DFT results

compound & space group & method & highest spin moment of any atom [μB] \\
\hline
MnBiVO5 & #1 & PBEsol & 3.976 \\